Calculated properties

We ran PBEsol on C1 Ge9 Si2 (P3m1) and found that its density of states within about 0.4 eV of the Fermi energy is 0.118 states/eV per atom.

We ran GFN1-xTB (tight binding) on ordered ZrPtSe₃.₅Te₀.₅ (P3m1) (remark: doubtful: it relaxed to a cell whose proportions differ from the given one's by over 8%) and found that its density of states within about 0.4 eV of the Fermi energy is 1.060 states/eV per atom.

We ran PBEsol on ordered Cs₁.₅Rb₀.₅IrClBr₅ (Pmm2) and found that its density of states within about 0.4 eV of the Fermi energy is 0.677 states/eV per atom, its spin polarisation in the vicinity of the Fermi level is -27.51 % and its maximum atom-resolved spin moment is 0.562 μB.

When ordered Pb₂HgSe₂.₅Te₀.₅ (P3̄m1) is calculated with PBEsol, the density of states within about 0.4 eV of the Fermi energy is 0.211 states/eV per atom, the polycrystalline shear modulus in the Voigt-Reuss-Hill approximation is 18.65 GPa, the polycrystalline Young's modulus (Hill) is 50.44 GPa, the elastic stiffness constant C11 is 80.89 GPa, the elastic stiffness constant C12 is 46.06 GPa and the elastic stiffness constant C13 is 45.28 GPa.

We ran optPBE-vdW on Co3 Ti4 (R3̄) and found that its density of states within about 0.4 eV of the Fermi energy is 1.178 states/eV per atom, its spin polarisation in the vicinity of the Fermi level is 7.36 % and its maximum atom-resolved spin moment is 0.464 μB.

We ran LDA on Mo1 Pd1 Te4 (P2₁/c) and found that its density of states within about 0.4 eV of the Fermi energy is 0.652 states/eV per atom.

When Al1 Ga4 Ir1 (I4/mcm) (-1.2% biaxial strain in the (001) plane) is calculated with LDA (remark: doubtful: the result may owe much to the strain of another method's geometry), the density of states within about 0.4 eV of the Fermi energy is 0.371 states/eV per atom.

We ran r2SCAN+D3(BJ) on Sb1 Se4 Te1 (C2) and found that its density of states within about 0.4 eV of the Fermi energy is 0.345 states/eV per atom and its total energy with respect to the P2/m-ordered phase is -0.363 meV atom⁻¹.

We ran PBEsol on Ni2 Sc7 Te2 (Imm2) (-3% uniaxial strain along [100]) and found that its density of states within about 0.4 eV of the Fermi energy is 0.910 states/eV per atom, its strain-induced change in total energy is 6.179 meV atom⁻¹ and its uniaxial stress σ (positive in tension) is -3.244 GPa.

We ran r2SCAN on Pb5Se6 (C2/m) (on the lattice of Sn5Se6) and found that its density of states within about 0.4 eV of the Fermi energy is 0.490 states/eV per atom.

We ran rSCAN on Ni2 Si3 V1 (P4̄m2) and found that its density of states within about 0.4 eV of the Fermi energy is 0.597 states/eV per atom.

We ran r2SCAN-L on RuIn2 (P4/mmm) and found that its density of states within about 0.4 eV of the Fermi energy is 0.489 states/eV per atom.

We ran PBEsol on YLu2Sc3Pd6 (Immm) (+0.5% uniaxial strain along [001]) and found that its density of states within about 0.4 eV of the Fermi energy is 0.661 states/eV per atom, its strain-induced change in total energy is 0.160 meV atom⁻¹ and its uniaxial stress σ (positive in tension) is 0.535 GPa.

We ran PBEsol+SOC on Mn1 Pd6 Rh1 (P4/mmm) (remark: doubtful) and found that its density of states within about 0.4 eV of the Fermi energy is 1.340 states/eV per atom, its maximum atom-resolved spin moment is 3.789 μB and its largest magnitude of the atomic orbital moment μ_L is 0.055 μB.

When B1 P3 Ta8 (P422) is calculated with PBEsol, the density of states within about 0.4 eV of the Fermi energy is 0.536 states/eV per atom.

We ran HISS on Ti4IrNiAl6 (Imm2) and found that its density of states within about 0.4 eV of the Fermi energy is 0.421 states/eV per atom.

When P1 Sn1 Te3 (Pm) (Pm order with 67% unlike pairs) is calculated with r2SCAN, the density of states within about 0.4 eV of the Fermi energy is 0.323 states/eV per atom.

We ran r2SCAN+rVV10+SOC on Nb3 Ni4 Ru5 (Pmmm) (-1% biaxial strain in the (100) plane) and found that its density of states within about 0.4 eV of the Fermi energy is 0.760 states/eV per atom, its strain-induced change in total energy is 3.318 meV atom⁻¹ and its average in-plane stress (tensile positive) is -4.073 GPa.

When Ni12In2AlGa (I4/mmm) is calculated with PBEsol, the density of states within about 0.4 eV of the Fermi energy is 1.050 states/eV per atom, the spin polarisation in the vicinity of the Fermi level is -25.62 % and the maximum atom-resolved spin moment is 0.322 μB.

When MnIrO4 (P21) (on the lattice of MnCoO4) is calculated with BEEF-vdW, the density of states within about 0.4 eV of the Fermi energy is 0.508 states/eV per atom, the spin polarisation in the vicinity of the Fermi level is 6.96 % and the maximum atom-resolved spin moment is 2.730 μB.

When ordered IrNiCuAl₀.₅Ga₂.₅ (I4mm) (at 16 GPa) is calculated with LDA, the density of states within about 0.4 eV of the Fermi energy is 0.275 states/eV per atom.

We ran HSE06 on Cd4 Cu2 O1 S5 (C2/m) (at 2.5 GPa) and found that its density of states within about 0.4 eV of the Fermi energy is 0.116 states/eV per atom.

When Ag2 Pb1 Sn3 (Pn3̄m) (on the lattice of Cu2Sn3Pb) is calculated with SCAN+rVV10 (remark: doubtful), the density of states within about 0.4 eV of the Fermi energy is 0.504 states/eV per atom.

We ran rev-vdW-DF2 on Ge4 Ni1 Pd1 Pt6 (Pm) and found that its density of states within about 0.4 eV of the Fermi energy is 0.304 states/eV per atom.